Simulation summary

a free-standing (100) film of 4 cation layers cut from monoclinic (P21/c) HfO2, bare by r²SCAN+rVV10 (remark: not checked against measurements) -> mean cation–O bond length for 2-coordinate O at the surface 1.97 Å, average net atomic charge (Bader) of surface oxygen with 2 cation neighbors -1.22 e, mean cation–O bond length for 4-coordinate O at the surface 2.22 Å, average net atomic charge (Bader) of surface oxygen with 4 cation neighbors -1.38 e
a free-standing (010) film of 6 cation layers cut from monoclinic (P21/c) Hf0.5Zr0.5O2, Hf and Zr in alternate planes, with 1 H2O taken up on each face per 27 Å² cell by r²SCAN+rVV10 (remark: not checked against measurements; sensitive to the arrangement of H) -> average metal–oxygen bond distance for O bonded to 2 cations on the side with the lower vacuum level 2.03 Å, mean Bader charge on O atoms coordinated by 2 cations on the lower-vacuum-level face -1.26 e, average metal–oxygen bond distance for O bonded to 3 cations on the side with the lower vacuum level 2.13 Å, mean Bader charge on O atoms coordinated by 3 cations on the lower-vacuum-level face -1.32 e, average cation–OH bond length for OH coordinated to 2 cations on the lower-vacuum-level face 2.16 Å, average net Bader charge of OH with 2 cation neighbors at the lower-vacuum-level surface -0.68 e
free-standing (101) slab of polar orthorhombic (Pca21) ZrO2 with 4 cation layers, without surface passivation, polar axis along [001] by r²SCAN+rVV10 (remark: not checked against measurements) -> mean d(M–O_2c) at the P⁺ surface 2.00 Å, average q_Bader of O bound to 2 cations (P+ face) -1.26 e, mean d(M–O_3c) at the P⁺ surface 2.14 Å, average q_Bader of O bound to 3 cations (P+ face) -1.32 e
free-standing rutile (P42/mnm) TiO2(100) slab with 6 cation layers, 2×2 cell of area 54 Å², 2 O added to each side in a peroxo configuration by r²SCAN+rVV10 (remark: not checked against measurements) -> mean cation–O bond length for 2-coordinate O at the surface 1.83 Å, average net atomic charge (Bader) of surface oxygen with 2 cation neighbors -1.04 e, mean cation–O bond length for 3-coordinate O at the surface 1.98 Å, average net atomic charge (Bader) of surface oxygen with 3 cation neighbors -1.20 e, mean bond length of peroxide O bound to 2 cations (at the surface) 2.04 Å, mean Bader charge of peroxide O bound to 2 cations (at the surface) -0.56 e